{"formula": "interstitial H in amorphous In-Zn oxide (In:Zn = 2:1)", "case": "mean over sites", "xc": "HSE06 (relaxed in HSE06) + transition-state theory with r2SCAN prefactors", "remark": "a learned potential made the glass; not checked against measurements", "log10 of the proton hop rate (s⁻¹) to another O, lowest-barrier hop, charge state +1, 100 °C": 4.6, "log10 of the proton hop rate (s⁻¹) to another O, lowest-barrier hop, charge state +1, 250 °C": 7.0, "log10 of the proton hop rate (s⁻¹) to another O, lowest-barrier hop, charge state +1, 400 °C": 8.2}